DFT (r2SCAN) predicts that Ru in Cu has a change in stacking fault energy per unit solute concentration of 1.54 mJ/m² per at.%, a stacking fault energy of the pure metal of 51.1 mJ/m² and a volume misfit of the solute atom of 3.06 Å^3.
DFT (r2SCAN) gives As solute in Cu a change in stacking fault energy per unit solute concentration of -7.13 mJ/m² per at.%, a stacking fault energy of the pure metal of 51.1 mJ/m² and a volume misfit of the solute atom of 5.12 Å^3.